Simulation summary

Si-terminated C49-TiSi₂(021) with one Ti atom 1.3 Å below the surface replaced by As, axes a < c < b, As relaxes off the site | RPBE on rescaled rev-vdW-DF2 geometries (remark: the same calculation in rev-vdW-DF2 missed its lab check on pure metals; the real surface would probably be partly covered by its own adatoms; metastable, as the impurity lies lower away from the site) | substitution energy (As taken from gaseous AsH3 minus 3/2 H2, Ti returned to solid Ti) 1.95 eV